Calculated properties

DFT-PBEsol gives RbMg4P3 (P4/mmm) a compression modulus of 31 GPa.